DFT results

crystal, symmetry, system, method, result
PbGe3O8, #12, uniaxial strain ε = +1.6% along [010], DFT-PBEsol, ΔE vs. the undeformed cell 2.492 meV per atom; tension-positive uniaxial stress 4.803 GPa
wurtzite CdSe, -, +2.25% [0001]/[11-20] shear strain, MACE-MPA-0 (machine-learned potential), ΔE vs. the undeformed cell 0.538 meV per atom; shear stress component 0.253 GPa
Zr3NiO, Cmcm, "+1% uniaxial strain along [100], other dimensions held", PET-MAD-S 1.6 (machine-learned potential), ΔE vs. the undeformed cell 1.176 meV per atom; tension-positive uniaxial stress 2.356 GPa
Zr3TiSe8, Cmmm, +1.5% uniaxial strain along [010], GFN1-xTB (tight binding), ΔE vs. the undeformed cell 1.891 meV per atom; tension-positive uniaxial stress 1.675 GPa
AuRh7, #225, uniaxial strain ε = -1.2% along [110], GFN1-xTB (tight binding), ΔE vs. the undeformed cell 0.873 meV per atom; tension-positive uniaxial stress -1.950 GPa
rock salt CdS, -, -4.5% (110) biaxial strain, SevenNet-l3i5+D3(BJ) (machine-learned potential), ΔE vs. the undeformed cell 32.73 meV per atom; mean in-plane stress (negative in compression) -6.011 GPa
Ge2BiSc3Te8, #6, uniaxial strain ε = +1.5% along [010], rev-vdW-DF2, ΔE vs. the undeformed cell 1.144 meV per atom; tension-positive uniaxial stress 0.823 GPa
CdGaSbS, #160, "+3% (11-20) biaxial strain, out-of-plane dimension fixed", DFT-PBEsol, ΔE vs. the undeformed cell 17.29 meV per atom; mean in-plane stress (negative in compression) 3.446 GPa